a single Ge adatom on bare wurtzite ZnO(10-10) by r2SCAN+rVV10 (remark: a lower site may have been missed; the adatom is metastable, as it's lower once it enters or rearranges the surface) → shortest distance to an O atom at the most stable adsorption site 1.90 Å, height above the topmost atom of the clean surface at the most stable adsorption site 1.48 Å, q_Bader at the most stable adsorption site 0.73 e, abs(m_s) of the adatom from Hirshfeld partitioning, lowest-energy adsorption site 0.00 μB